Simulation summary

Compound & Space group & Case & Theory & Remark & Result \\
\hline
FeB-type LaSi (010) & Pnma & thickness t = 4.0 Å & PBE+D4 & - & electron affinity χ 2.3 eV \\
PtNiGeSi & P21/m & (010) surface, 7.2 Å film & PW91 & doubtful: it includes the strain energy of another functional's geometry & surface energy γ 1.4 J m⁻² \\
AlGa₂InAs₄ & Pm & point defect Ga_Al (q = 0), 32-atom simulation cell & GGA-PBE & - & calculated ε(lowest unoccupied) − ε(highest occupied) 0.000 eV \\
HgMgTe2 & R3m & - & HSE06@PBE & - & calculated minimum direct band gap 0.946 eV \\
FeLa₂ScO₆ & R3̄ & - & MACE-MPA-0 (machine-learned potential) & not the ground state & highest Γ-point phonon frequency of the simulation cell 595.5 cm-1 \\
Al₂Ti & - & (010)-oriented film, approximately 12 Å thick, with Ir on the outermost Al sites & GGA-PBE & - & near-Fermi-level density of states (DOS, window half-width ≈ 0.2 eV) 0.708 states/eV per atom \\
GeSiO₄ (110) & C222₁ & thickness t = 5.1 Å & PBE+D3 & doubtful: it includes the strain energy of another functional's geometry & surface energy γ 0.6 J m⁻² \\
Fe2Mn & I4/mmm & - & r²SCAN & - & net magnetic moment μ 2.6 μB per atom \\
ZnCdSeTe (112̄0) & P3m1 & thickness t = 6.4 Å & GGA-PBEsol & - & nearest-neighbor distance averaged over all atoms 2.517 Å; separation of the film's two opposite outermost atomic planes 4.974 Å; shortest interatomic contact 2.395 Å \\
α-MoGe₂ (100) & - & thickness t = 9.5 Å & GGA-PBEsol & - & nearest-neighbor distance averaged over all atoms 2.570 Å; separation of the film's two opposite outermost atomic planes 8.447 Å; shortest interatomic contact 2.537 Å \\
TiGeSi₂O₈ & Immm & point defect N_O (next to 2 Si and 1 Ti), 1 of 24 replaced & r²SCAN & - & lattice parameter along the a axis 5.601 Å; b-axis lattice constant 6.126 Å; cell parameter along the c axis 6.228 Å; average bond length at the dopant site (3 nearest neighbors) 1.887 Å; volume change per atom 0.703 % \\
NbZrTi₂Si₈ & Cm & point defect Ge_Si (site 3 of 6), 1 of 32 replaced & GGA-PBEsol & - & lattice parameter along the a axis 7.121 Å; b-axis lattice constant 7.198 Å; cell parameter along the c axis 7.120 Å; average bond length at the dopant site (6 nearest neighbors) 2.554 Å; volume change per atom 0.381 % \\
Sn₂GeSe₆ & - & point defect V_Sn (q = 0) in a sheet, 27-atom simulation cell & HSEsol & doubtful & electron affinity χ 4.9 eV \\
rock-salt GaN & Fm-3m & neutral Ga vacancy, 32-atom cell & WC & doubtful: the moment doesn't fit the electron count, so bands are partly filled on this k-mesh & net spin magnetic moment per cell 1.394 Bohr magnetons; max. atomic spin moment ms 0.119 Bohr magnetons \\
HfSi & P63/mmc & (10-10) surface, 12.9 Å film & GGA-PBEsol & doubtful: it includes the strain energy of another functional's geometry & surface energy γ 1.5 J m⁻² \\
Mn₃Nb₃Li₄Te₂O₁₆ & Cm & - & r2SCAN+rVV10 & not the ground state & max. atomic spin moment ms 4.098 Bohr magnetons \\
GeAsSe & Pnna & 2D form, 1L & PBE+D3(BJ) & - & cleavage energy Ecl 0.4 J m⁻² \\
AgP2 & P21/c & Ge substituting for P (5-fold site), 1 in 16 & GGA-PBEsol & - & lattice parameter along the a axis 6.289 Å; b-axis lattice constant 4.992 Å; cell parameter along the c axis 7.735 Å; average bond length at the dopant site (5 nearest neighbors) 2.471 Å; volume change per atom 0.334 % \\
AuBr & Fddd & point defect Se_Br, doped at 1 in 16, biaxially strained by +2% in the (110) plane & r²SCAN & doubtful: it includes the strain energy of another functional's geometry & substitution energy E_sub 0.9 eV \\
NbSiC₂ & P3m1 & point defect Mo_Nb (site 2 of 2), 1 of 8 replaced & GGA-PBE & - & substitution energy E_sub 0.7 eV \\
CoSr₂H₆ & Fm3̄m & point defect Bi_Sr, 1 of 8 replaced & GGA-PBEsol & - & near-Fermi-level density of states (DOS, window half-width ≈ 0.4 eV) 0.199 states/eV per atom \\
Cr₂ZnO₄ & I4₁/amd & point defect Liᵢ (q = 0), 28-atom simulation cell & LDA & - & calculated widest DOS gap near the Fermi level EF 0.896 eV; calculated ε(lowest unoccupied) − ε(highest occupied) 0.000 eV \\
alpha-SrSi₂ & - & - & GGA-PBEsol & - & calculated ε(lowest unoccupied) − ε(highest occupied) 0.000 eV \\
GeBiSbTe₄ & R3m & 2D form, 2L & LDA & - & cleavage energy Ecl 0.5 J m⁻² \\